Simulation summary

(101̄0)-oriented rhombohedral BaCu₄As₂ surface (space group #166), t_film = 6.0 Å / HSE06 / average DOS within approximately ±0.2 eV of the Fermi level 0.249 states/eV per atom
rhombohedral Mo₃N₂ (space group #167) / GGA-PBEsol / average DOS within approximately ±0.2 eV of the Fermi level 0.553 states/eV per atom / shear modulus (VRH average) 158.9 GPa / VRH-averaged elastic modulus E 412.4 GPa / elastic constant C11 561.5 GPa / elastic constant C12 204.1 GPa / elastic constant C13 249.0 GPa
BaIr2Sn2 (space group I4/mmm), (100) surface, 4.4 Å film / BEEF-vdW / average DOS within approximately ±0.2 eV of the Fermi level 0.757 states/eV per atom
tetragonal Ta₂VMo₃ (space group #123) / HSEsol / average DOS within approximately ±0.2 eV of the Fermi level 0.624 states/eV per atom
Fe₂Co₂Pd, film, in (101) orientation,, around 11 Å in thickness, indices relative to the ordered structure's axes, outermost Co exchanged for Mn / GGA-PBEsol / average DOS within approximately ±0.2 eV of the Fermi level 0.785 states/eV per atom / near-E_F spin polarization -45.25 % / largest local magnetic moment (spin contribution) 3.836 Bohr magnetons
(101)-oriented tetragonal Ta₃IrRh₂ surface (space group #123), t_film = 5.5 Å / HSE06 / average DOS within approximately ±0.2 eV of the Fermi level 0.655 states/eV per atom
(100)-oriented tetragonal La₂Pd₂Te surface (space group #127), t_film = 7.8 Å / r²SCAN / average DOS within approximately ±0.2 eV of the Fermi level 0.583 states/eV per atom
RuN2 (space group Pnnm), (100) surface, 6.1 Å film / r²SCAN / average DOS within approximately ±0.2 eV of the Fermi level 0.805 states/eV per atom
Mn₂Bi₃, film, in (0001) orientation,, approximately 9 Å thick, with Cr on the outermost Mn sites / HSE06 / average DOS within approximately ±0.2 eV of the Fermi level 0.436 states/eV per atom / near-E_F spin polarization 19.79 % / largest local magnetic moment (spin contribution) 4.210 Bohr magnetons
Heusler ScPd2In (space group Fm-3m), (110) surface, 4.6 Å film / HISS / average DOS within approximately ±0.2 eV of the Fermi level 0.405 states/eV per atom
(112̄0)-oriented rhombohedral Ir₃Co₄ surface (space group #166), t_film = 3.9 Å / LDA / average DOS within approximately ±0.2 eV of the Fermi level 1.712 states/eV per atom / near-E_F spin polarization -35.01 % / largest local magnetic moment (spin contribution) 1.863 Bohr magnetons
Mo2Pd3 (space group I4/mmm), (110) surface, 7.7 Å film / r²SCAN / average DOS within approximately ±0.2 eV of the Fermi level 0.869 states/eV per atom
(112̄0)-oriented rhombohedral WB₂ surface (space group #166), t_film = 6.0 Å / r²SCAN+SOC / average DOS within approximately ±0.2 eV of the Fermi level 0.351 states/eV per atom
(100)-oriented tetragonal Co₂NiAl surface (space group #119), t_film = 5.4 Å / HSE06 / average DOS within approximately ±0.2 eV of the Fermi level 0.250 states/eV per atom / near-E_F spin polarization 10.78 % / largest local magnetic moment (spin contribution) 1.816 Bohr magnetons
(100)-oriented tetragonal ScPd₂Cu surface (space group #139), t_film = 10.1 Å / BEEF-vdW / average DOS within approximately ±0.2 eV of the Fermi level 0.464 states/eV per atom
(112̄0)-oriented rhombohedral TiNb₃CN₃ surface (space group #160), t_film = 4.6 Å / r²SCAN+SOC / average DOS within approximately ±0.2 eV of the Fermi level 0.567 states/eV per atom
(101̄0)-oriented rhombohedral Sc₄Pd₂CuIn surface (space group #166), t_film = 5.4 Å / GGA-PBEsol / average DOS within approximately ±0.2 eV of the Fermi level 0.833 states/eV per atom
(110)-oriented orthorhombic Ta₃MoSi₂ surface (space group #42), t_film = 4.3 Å / r²SCAN / average DOS within approximately ±0.2 eV of the Fermi level 0.631 states/eV per atom
Ag3In2Sn2 (space group C2/m), (001) surface, 9.6 Å film / r²SCAN+SOC (remark: doubtful) / average DOS within approximately ±0.2 eV of the Fermi level 0.368 states/eV per atom
tetragonal MoRu₂Ni₂ (space group #107) / r²SCAN / average DOS within approximately ±0.2 eV of the Fermi level 1.143 states/eV per atom
orthorhombic Sc₂ZrCoCu₂Al₃ (space group #38) / r²SCAN / average DOS within approximately ±0.2 eV of the Fermi level 0.879 states/eV per atom
(112̄0)-oriented rhombohedral BaZnAl₂ surface (space group #166), t_film = 8.6 Å / PBEsol+D3(BJ) / average DOS within approximately ±0.2 eV of the Fermi level 0.671 states/eV per atom
(100)-oriented tetragonal V₄Fe₄Ir₅ surface (space group #87), t_film = 9.4 Å / GGA-PBEsol (remark: doubtful) / average DOS within approximately ±0.2 eV of the Fermi level 0.991 states/eV per atom / near-E_F spin polarization -17.96 % / largest local magnetic moment (spin contribution) 2.287 Bohr magnetons
Sc₂PtPdGa₄, film, in (010) orientation,, with a thickness of about 8 Å, orientation given in the ordered crystal's own axes / GGA-PBEsol / average DOS within approximately ±0.2 eV of the Fermi level 0.532 states/eV per atom